Q: What does PBE+D3(BJ) give for a sheet of 1T-SnSe2 (P-3m1) (1 layer)?
A: The ⟨dNN⟩ is 2.728 Å, the separation of the outermost nuclei along the surface normal is 3.206 Å and the a is 3.824 Å.

Task: estimate the r2SCAN result for the (11-20) surface of HfSiC2 (R3m) (9.8 Å film).
Answer: ⟨dNN⟩ 1.927 Å, distance between the top and bottom atomic planes of the slab 8.585 Å and smallest interatomic separation 1.807 Å

Q: What does PBEsol give for the (110) surface plane of Ta (Im-3m) (18.6 Å thin film)?
A: The ⟨dNN⟩ is 2.801 Å, the distance between the top and bottom atomic planes of the slab is 16.05 Å and the smallest interatomic separation is 2.766 Å.

Q: What does PBEsol give for the (110) surface plane of rocksalt AgCl (21.2 Å thin film)?
A: The ⟨dNN⟩ is 2.682 Å, the distance between the top and bottom atomic planes of the slab is 19.36 Å and the smallest interatomic separation is 2.610 Å.

Q: What does PBEsol give for the (110) surface of NbP (I41md) (4.7 Å film)?
A: The ⟨dNN⟩ is 2.482 Å, the distance between the top and bottom atomic planes of the slab is 3.767 Å and the smallest interatomic separation is 2.451 Å.

Task: estimate the PBE result for the (010) surface plane of ordered TaAs0.5P0.5 (Imm2) (6.8 Å thin film).
Answer: ⟨dNN⟩ 2.526 Å, distance between the top and bottom atomic planes of the slab 5.679 Å and smallest interatomic separation 2.487 Å

Q: What does r2SCAN give for the (010) surface plane of Mo2Ta3W (Amm2) (4.8 Å thin film)?
A: The ⟨dNN⟩ is 2.536 Å, the distance between the top and bottom atomic planes of the slab is 3.189 Å and the smallest interatomic separation is 2.415 Å.

Q: What does PBEsol give for a (110)-oriented film of AlCu (approximately 14 Å thick, with Ga on the outermost Al sites)?
A: The ⟨dNN⟩ is 2.545 Å, the separation of the outermost nuclei along the surface normal is 12.54 Å and the dNN between a substituted site and the rest of the film is 2.601 Å.

Task: estimate the PBEsol result for the (010) surface plane of AsFe2S2Sb (P-1) (10.8 Å thin film) (remark: doubtful).
Answer: ⟨dNN⟩ 2.221 Å, distance between the top and bottom atomic planes of the slab 9.243 Å and smallest interatomic separation 2.113 Å

Q: What does PBEsol give for the (100) surface plane of ordered Mg0.4Zn0.6Te (Imm2) (8.8 Å thin film)?
A: The ⟨dNN⟩ is 2.627 Å, the distance between the top and bottom atomic planes of the slab is 7.147 Å and the smallest interatomic separation is 2.578 Å.

Task: estimate the PBEsol result for the (001) surface plane of BaHgPb (C2/m) (18.3 Å thin film).
Answer: ⟨dNN⟩ 3.170 Å, distance between the top and bottom atomic planes of the slab 15.78 Å and smallest interatomic separation 2.928 Å

Task: estimate the PBEsol result for the (11-20) surface plane of BiSb (R3m) (11.1 Å thin film).
Answer: ⟨dNN⟩ 2.913 Å, distance between the top and bottom atomic planes of the slab 8.622 Å and smallest interatomic separation 2.821 Å

Q: What does r2SCAN give for the (110) surface plane of half-Heusler CoSbTi (F-43m) (10.4 Å thin film)?
A: The ⟨dNN⟩ is 2.440 Å, the distance between the top and bottom atomic planes of the slab is 8.685 Å and the smallest interatomic separation is 2.272 Å.

Q: What does PBEsol give for the (100) surface plane of Cu2Ge2Th (I4/mmm) (4.1 Å thin film)?
A: The ⟨dNN⟩ is 2.501 Å, the distance between the top and bottom atomic planes of the slab is 2.330 Å and the smallest interatomic separation is 2.362 Å.

Q: What does PBE give for the (100) surface plane of ordered Cd0.8Zn0.2Te (Imm2) (4.6 Å thin film)?
A: The ⟨dNN⟩ is 2.715 Å, the distance between the top and bottom atomic planes of the slab is 2.939 Å and the smallest interatomic separation is 2.592 Å.

Task: estimate the r2SCAN result for the (100) surface of In2AlAs3 (I-4m2) (4.2 Å film).
Answer: ⟨dNN⟩ 2.501 Å and smallest interatomic separation 2.390 Å